Calculated properties

Q: What does r2SCAN give for Cu6Ge2InY6 (#12) (10 GPa)?
A: The maximum distance from Ge to its first-shell neighbors is 2.594 Å and the relative volume change is -9.683 %.

Q: What does r2SCAN give for Ba3Ge3Pb2SbSr3 (#5) (under biaxial strain of -2% in the (010) plane)?
A: The maximum distance from Ge to its first-shell neighbors is 2.874 Å and the out-of-plane strain ε_⊥ for the (010) orientation is 1.345 %.